Simulation summary

compound	case	method	remark	result
m-hafnium oxide	Si_Hf-C_O, charge -2, on the O site with 4 Hf at 2.14 to 2.25 Å	r²SCAN	-	Bader charge of Hf (mean over 2 atoms 2.9 Å from the defect's centre) 2.54 e; Bader charge of O (one atom 3.1 Å from the defect's centre) -1.29 e; Bader charge of O (one atom 3.2 Å from the defect's centre) -1.31 e; Bader charge of O (one atom 3.5 Å from the defect's centre) -1.36 e; Bader charge of O (one atom 3.6 Å from the defect's centre) -1.30 e; Bader charge of O (one atom 3.8 Å from the defect's centre) -1.36 e
silanol-terminated SiO2 (α-cristobalite, (101) face) with 4.9 single ≡Si–OH sites per nm²	Hf atom (bonded to 4 O, and to O of the surface) of intact adsorbed Hf(OEt)4, coverage 0.61 per nm²	r2SCAN on r2SCAN+rVV10 geometries	at best metastable, as a reacted form is lower	Bader charge of Hf (ground state) 2.57 e; Bader charge of Hf (with the core hole, counting its charge) 2.71 e; adsorbate's gain of Bader electrons with the core hole (which overstates the charge transfer) 0.11